* Ag$_{2}$ZnSiO$_{4}$ (Pc), [001] axis strained uniaxially by -0.5%: SG4 strain energy E$_{s}$ 0.051 meV per atom, stress along the uniaxial loading direction (positive for tension) -0.221 GPa
* B19 MoIr (Pmma), +1% biaxial strain in the (001) plane: HSE calculated E$_{g}$ 0.00 eV [observed: unstrained MoIr (Pmma): band gap 0 eV (a metal, no gap)]
* Ba$_{2}$CuZnGe$_{2}$ (P$\bar{6}$m2), fixed Ba$_{2}$CuZnSn$_{2}$ cell: HSE calculated E$_{g}$ 0.00 eV
* In3AlP2As2 (R3m): PET-OMat-S (machine-learned potential) (remark: without LO-TO splitting) highest-frequency Γ mode without LO–TO splitting 346 cm⁻¹
* CaNiC (P4$_{2}$/mmc), fixed CaNiN cell: HSE12s total magnetic moment per atom 0.06 μB per atom
* TaCu$_{2}$ (P6$_{3}$/mmc): r²SCAN volume 13.8 A^3/atom
* AlB$_{4}$N$_{5}$ (I$\bar{4}$m2), [110] axis strained uniaxially by +1%: GGA-PBEsol volume 6.7 A^3/atom
* LaIrCu (P-6m2): PET-OMat-S (machine-learned potential) lowest zone-center optical phonon frequency (negative if imaginary) 81.34 cm⁻¹